Nb₁₀CoRh (No. 12) by SevenNet-l3i5 (machine-learned potential) (remark: doubtful: the cell and its end members may not have kept one structure) => alloy formation enthalpy from the Cmmm parent compounds Nb₅Rh and Nb₅Co 6.480 meV per atom